DFT results

near-interface N_C in SiO2/4H-SiC (polar faces), 6.4 Å from the SiO2/4H-SiC(0001) interface (Si face, interface 1), on the SiC side, site bonded to 4 Si
functional: TASK
remark: one site in one model; shallow levels aren't counted
stable charge across the gap of 4H-SiC: 1 e